Computed values

- O4 Ta1 Ti1 in Pmn21, no. 31, double counting: following, bands: r2scan, kelvin: 600, wavelength: 5000: r²SCAN+DMFT at 600 K with no U on the anions PM-phase bandgap E_g in the DMFT calculation of optical spectra 0.0 eV, DMFT-calculated reflectivity R at λ = 5000 nm 77 %, α_DMFT(λ = 5000 nm) 20.6 per μm, ∫σ_DMFT(ω)dω/∫σ_band(ω)dω for ħω below 0.5 eV 86 %, α_sol (flat surface, DMFT) 73 %, visible light transmittance of a 10 nm metal film (DMFT) 90 %
- As2 Co2 Cs1 in I4/mmm, no. 139, double counting: fixed, bands: r2scan, kelvin: 600, wavelength: 5000: r²SCAN+DMFT at 600 K with no U on the anions and a fixed double counting PM-phase bandgap E_g in the DMFT calculation of optical spectra 0.0 eV, DMFT-calculated reflectivity R at λ = 5000 nm 81 %, α_DMFT(λ = 5000 nm) 26.4 per μm, α_sol (flat surface, DMFT) 58 %, visible light transmittance of a 10 nm metal film (DMFT) 51 %